r²SCAN predicts that an H atom (neighbours Ga at 1.67 Å (which has 3 O), Zn at 1.77 Å (3 O); nearest O at 2.67 and 2.74 Å) at an O vacancy holding two H (charge +2; as one H on metal and a hydroxyl; the missing O was bonded to 2 In, 1 Ga and 1 Zn; nearest metals Ga at 1.7 Å, Zn at 2.0 Å, In at 2.6 Å, In at 2.9 Å and Ga at 3.1 Å) in amorphous InGaZnO4 of low density (5.53 g/cm³) (remark: such values missed their lab check, which had only other elements; a learned potential made the glass) has a NQCC C_Q for ²H of 0.074 MHz and a quadrupolar asymmetry parameter ηQ of 0.08.
HSE06 on r2SCAN geometries predicts that an H atom (neighbours Ga at 1.63 Å (which has 3 O), In at 2.00 Å (4 O); nearest O at 2.80 and 2.88 Å) at an O vacancy holding one H (charge +1; as H on metal; the missing O was bonded to 1 In, 1 Ga and 1 Zn; nearest metals Ga at 1.8 Å, In at 2.1 Å, Zn at 2.4 Å, In at 3.2 Å and Zn at 3.3 Å) in amorphous In-Ga-Zn oxide (In:Ga:Zn = 4:2:3) (remark: such values missed their lab check, which had only other elements; a learned potential made the glass) has a NQCC C_Q for ²H of 0.079 MHz and a quadrupolar asymmetry parameter ηQ of 0.18.